Calculated properties

[DFT (r2SCAN)] Dy2PdGeO6 [P-1]: density = 7.50 g/cm^3, decomposition energy (negative if stable) = 42 meV atom⁻¹
[r2SCAN+rVV10] zinc-blende germanium carbide: density = 5.93 g/cm^3, cohesive energy per atom = 5.55 eV/atom
[r2SCAN+rVV10] Ag2ScSbO5 [C2]: density = 5.73 g/cm^3, decomposition energy (negative if stable) = 89 meV atom⁻¹, cohesive energy per atom = 4.78 eV/atom
[DFT (r2SCAN)] Mn2Sn3Si4 [I4/mmm]: density = 6.09 g/cm^3, decomposition energy (negative if stable) = 150 meV atom⁻¹, cohesive energy per atom = 3.89 eV/atom, total density of states (TDOS) at E_F = 0.24 per eV per atom
[DFT (r2SCAN)] Sc6Ge [C2/m]: density = 3.47 g/cm^3, decomposition energy (negative if stable) = 74 meV atom⁻¹, cohesive energy per atom = 4.28 eV/atom, total density of states (TDOS) at E_F = 0.83 per eV per atom
[DFT (r2SCAN)] Nb5Ge3 [I4/mcm], no spin: density = 8.50 g/cm^3, cohesive energy per atom = 6.02 eV/atom, total density of states (TDOS) at E_F = 0.449 per eV per atom [lab value: Nb5Ge3 (W5Si3 type, I4/mcm): density 8.55 g/cm³ (X-ray density)]
[r2SCAN+rVV10] Co2NbMoS6 [C2/m]: density = 5.13 g/cm^3, decomposition energy (negative if stable) = 36 meV atom⁻¹, cohesive energy per atom = 4.99 eV/atom, total density of states (TDOS) at E_F = 0.21 per eV per atom
[r2SCAN+rVV10] Cu2CdSnTe3Se [Cm]: density = 6.02 g/cm^3, decomposition energy (negative if stable) = 25 meV atom⁻¹, cohesive energy per atom = 3.19 eV/atom
[r2SCAN+rVV10] ZnGaSe2 [Cmc21]: density = 5.12 g/cm^3, decomposition energy (negative if stable) = 24 meV atom⁻¹, cohesive energy per atom = 3.26 eV/atom
[r2SCAN+rVV10] GeSb2Se6 [P-1]: density = 5.37 g/cm^3, decomposition energy (negative if stable) = 38 meV atom⁻¹, cohesive energy per atom = 3.10 eV/atom
[r2SCAN+rVV10] Ta3Te5 [P21/m]: density = 9.55 g/cm^3, decomposition energy (negative if stable) = 64 meV atom⁻¹, cohesive energy per atom = 5.05 eV/atom, total density of states (TDOS) at E_F = 0.40 per eV per atom
[r2SCAN+U] CoSbO4 [P21/c]: density = 6.25 g/cm^3
[DFT (r2SCAN)] HfZn2 [P6/mmm]: density = 10.38 g/cm^3, cohesive energy per atom = 3.38 eV/atom, total density of states (TDOS) at E_F = 0.554 per eV per atom
[DFT (r2SCAN)] CrRu6Ga5 [Immm]: density = 10.34 g/cm^3, cohesive energy per atom = 4.92 eV/atom, total density of states (TDOS) at E_F = 0.735 per eV per atom
[DFT (r2SCAN)] W3Ni [P21/m]: density = 17.41 g/cm^3, decomposition energy (negative if stable) = 41 meV atom⁻¹, cohesive energy per atom = 7.12 eV/atom, total density of states (TDOS) at E_F = 0.46 per eV per atom
[DFT (r2SCAN)] BeGa2SiN4 [Pc]: density = 4.95 g/cm^3, decomposition energy (negative if stable) = 17 meV atom⁻¹, cohesive energy per atom = 5.17 eV/atom
[DFT (r2SCAN)] La2YRhO6 [P21/c]: density = 6.75 g/cm^3, decomposition energy (negative if stable) = 36 meV atom⁻¹, cohesive energy per atom = 6.49 eV/atom
[DFT (r2SCAN)] PdZrO3 [P-1]: density = 5.98 g/cm^3, decomposition energy (negative if stable) = 218 meV atom⁻¹, cohesive energy per atom = 5.92 eV/atom
[DFT (r2SCAN)] Mn2CN [P-6m2]: density = 6.61 g/cm^3, decomposition energy (negative if stable) = 400 meV atom⁻¹, cohesive energy per atom = 4.70 eV/atom, total density of states (TDOS) at E_F = 0.21 per eV per atom
[r2SCAN+U] FeMoF6 [P4122]: density = 2.88 g/cm^3, decomposition energy (negative if stable) = 34 meV atom⁻¹
[r2SCAN+rVV10] HfZnP [P3]: density = 8.89 g/cm^3, cohesive energy per atom = 4.85 eV/atom, total density of states (TDOS) at E_F = 0.321 per eV per atom
[DFT (r2SCAN)] NbVC2 [R-3m]: density = 6.89 g/cm^3, decomposition energy (negative if stable) = 86 meV atom⁻¹, cohesive energy per atom = 7.11 eV/atom, total density of states (TDOS) at E_F = 0.40 per eV per atom
[DFT (r2SCAN)] AlMo3O6 [R-3]: density = 5.72 g/cm^3, decomposition energy (negative if stable) = 64 meV atom⁻¹, cohesive energy per atom = 5.94 eV/atom
[r2SCAN+U+rVV10] ZnNiSb2O5 [P1]: density = 5.35 g/cm^3, decomposition energy (negative if stable) = 108 meV atom⁻¹
[DFT (r2SCAN)] NaTh2AgSb2O2 [P-4m2]: density = 8.48 g/cm^3, decomposition energy (negative if stable) = 57 meV atom⁻¹, cohesive energy per atom = 5.28 eV/atom
[DFT (r2SCAN)] CaIr2O5 [P42/mnm]: density = 8.84 g/cm^3, decomposition energy (negative if stable) = 89 meV atom⁻¹, cohesive energy per atom = 5.27 eV/atom, total density of states (TDOS) at E_F = 0.35 per eV per atom
[DFT (r2SCAN)] Sr3YScAs4 [Pnma]: density = 4.35 g/cm^3, decomposition energy (negative if stable) = 73 meV atom⁻¹, cohesive energy per atom = 4.23 eV/atom
[r2SCAN+rVV10] Bi2MnSnS6 [C2/m]: density = 5.93 g/cm^3, decomposition energy (negative if stable) = 17 meV atom⁻¹, cohesive energy per atom = 3.64 eV/atom
[DFT (r2SCAN)] aluminum phosphate [Imm2]: density = 1.62 g/cm^3, decomposition energy (negative if stable) = 186 meV atom⁻¹, cohesive energy per atom = 5.73 eV/atom [lab value: AlPO4 (berlinite (α-quartz type), P3121): density 2.618 g/cm³ (298 K, X-ray diffraction)]
[DFT (r2SCAN)] CsFe2P4 [I4/mmm]: density = 4.58 g/cm^3, decomposition energy (negative if stable) = 299 meV atom⁻¹, cohesive energy per atom = 3.57 eV/atom, total density of states (TDOS) at E_F = 0.47 per eV per atom
[DFT (r2SCAN)] NiPd5 [P4/mmm]: density = 11.44 g/cm^3, decomposition energy (negative if stable) = 2 meV atom⁻¹, cohesive energy per atom = 4.21 eV/atom, total density of states (TDOS) at E_F = 1.12 per eV per atom
[r2SCAN+U] UTi2O6 [C2/m]: density = 6.30 g/cm^3, decomposition energy (negative if stable) = -12 meV atom⁻¹ [lab value: density 6.35 g/cm³ (brannerite, single crystal)]